Calculated properties

r²SCAN+rVV10 gives a TiIr3(100)/TaIr3(100) stack, coincidence cell 2 a work of separation of 8.03 J/m², a shortest distance across of 2.72 Å and a contact potential of 0.0640 eV. r²SCAN+rVV10 predicts that a KBr(100)/LaBr3(11-20) stack has a work of separation of 0.130 J/m², a shortest distance across of 3.61 Å and an interface dipole of 0.0510 eV. r²SCAN+rVV10 predicts that a DyH2(110)/CaS(100) stack (remark: this method failed a lab check: work of separation) has a work of separation of 0.727 J/m². r²SCAN predicts that Fe5Co4Al (space group P4/nmm) has a density of 7.84 g/cm³, an energy above competing phases of 0 meV/atom, a cohesive energy of 4.84 eV/atom and a states at Fermi level of 0.27 per eV per atom. r²SCAN+rVV10 predicts that an Ar(111)/MgPdF6(0001) stack has a work of separation of 0.165 J/m², a shortest distance across of 3.18 Å and an interface dipole of -0.101 eV. r²SCAN+rVV10 with HSE06 band edges predicts that Fm-3m Cu(111) on F-43m BAs(111)A, fit 2 (remark: this method failed a lab check: a barrier's change between two metals on one substrate) has an electron barrier of 1.09 eV and a hole barrier of 0.660 eV. a dielectric-dependent hybrid + spin-orbit coupling predicts that the NaSbO3/AgNbO3 heterojunction on NdGaO3(001) has a hole barrier from the first layer into the second of -1.82 eV, a computed first layer's gap of 3.60 eV and a computed second layer's gap of 2.06 eV. r²SCAN+rVV10 gives an orthorhombic SrZrO3(010)/Ge(100) stack a work of separation of 1.17 J/m², a shortest distance across of 1.86 Å and an interface dipole of -1.05 eV. HSE06 + spin-orbit coupling gives the InP/Cd0.625Mg0.375S heterojunction on InP(110) a hole barrier from the first layer into the second of 1.22 eV, a computed first layer's gap of 1.38 eV and a computed second layer's gap of 2.69 eV. r²SCAN predicts that Ti5Si3 on a CdSe(10-10) substrate has an interface energy of 0.450 J/m². r²SCAN+rVV10 with HSE06 band edges predicts that the SrF2(110)/Nb2O5(001) heterojunction has a valence offset (film less substrate) of -0.859 eV and a conduction offset (film less substrate) of 4.10 eV. r²SCAN+rVV10 gives a FePt(001)/MgAl2O4(110) stack (remark: this method failed a lab check: work of separation) a work of separation of 1.61 J/m². r²SCAN+rVV10 gives Pnma LaInO3(100) on Pm-3m BaSnO3(110) a work of separation of 2.89 J/m², a shortest distance across of 2.07 Å and an interface dipole of -0.253 eV. r²SCAN+rVV10 with HSE06 band edges predicts that the CsF(100)/SrN6(001) heterojunction has a valence offset (film less substrate) of -0.749 eV and a conduction offset (film less substrate) of 1.68 eV. HSE06 + spin-orbit coupling gives the In0.25Ga0.75As0.4375P0.5625/In0.375Al0.625P heterojunction on GaAs(001) an electron barrier from the first layer into the second of -0.0168 eV, a hole barrier from the first layer into the second of 0.560 eV, a computed first layer's gap of 1.60 eV and a computed second layer's gap of 2.14 eV. r²SCAN+rVV10 predicts that an Ir(111)/NiGe(011) stack, coincidence cell 3 has a work of separation of 3.03 J/m², a shortest distance across of 2.36 Å and a contact potential of 0.837 eV. r²SCAN gives Pt4InSn (space group Pmc21) a shear modulus of 42 GPa and a Young's modulus of 117 GPa. r²SCAN+rVV10 with HSE06 band edges predicts that a LiPd(10-11)/AlN(11-20) Schottky contact (remark: this method failed a lab check: a barrier's change between two metals on one substrate) has an electron barrier of 2.83 eV and a hole barrier of 2.81 eV. r²SCAN+rVV10 gives Bi1 Ga1 Sc6 (space group P4/mmm, no. 123) a largest atomic moment of 0.69 μB, a magnetisation of 0.35 T, a size of the spin polarisation at Fermi level of 56 % and a lead of parallel spins over the best other order of 15 meV per magnetic atom. r²SCAN predicts that C2 Ga1 Hf1 W2 (space group P63/mmc, no. 194) has a volume of 12.8 Å³/atom. r²SCAN gives B6 Ta1 Ti1 V1 (space group P-6m2, no. 187) a density of 7.46 g/cm³, an energy above competing phases of 22 meV/atom, a cohesive energy of 6.92 eV/atom and a states at Fermi level of 0.33 per eV per atom. HSE06 + spin-orbit coupling gives the In0.5Ga0.5As0.9375Sb0.0625/Al0.5Ga0.5As0.5625Sb0.4375 heterojunction on InP(001) an electron barrier from the first layer into the second of 0.873 eV, a hole barrier from the first layer into the second of -0.0668 eV, a computed first layer's gap of 0.562 eV and a computed second layer's gap of 1.37 eV. r²SCAN+rVV10 predicts that a Ta(111)/YbSi2(11-20) stack has a work of separation of 3.41 J/m² and a shortest distance across of 2.58 Å. r²SCAN+rVV10 with HSE06 band edges predicts that the Li2O(111)/MgAl2C2(10-11) heterojunction, coincidence cell 2 has a valence offset (film less substrate) of -3.37 eV and a conduction offset (film less substrate) of 0.773 eV.